DFT results

formula  system  method  remark  harmonic normal-mode frequency [1/cm]  harmonic frequency ω of the deuterated analog (D for H) [1/cm]
otherwise H-passivated Si(001)-(2×1) surface  band of the scissor of SiH2 bonded to C and Ge (one mode per cell) at the reacting site after the step SiH3CH3(g) → SiH2CH3* + H* (at the two atoms of one dimer (bare Ge and bare Ge)), 2.4 nm² cell  r2SCAN+rVV10  the product may have lower forms  938  688